DFT results

silicon, Cl_Si, charge +2, spin 1/2, about C2v symmetry; DFT-HSE06; spin population summed over all Cl atoms 0.05 electrons; spin population summed over all Si atoms 0.94 electrons
monoclinic ZrO2 (space group P21/c), Cl on O's site, charge +2, spin 1/2, on the O site with 3 Zr at a mean 2.09 Å, about C1 symmetry; r²SCAN on HSE06 geometries (remark: this charge is never the stable one); spin population summed over all Cl atoms 0.17 electrons; spin population summed over all O atoms 0.86 electrons; spin population summed over all Zr atoms -0.03 electrons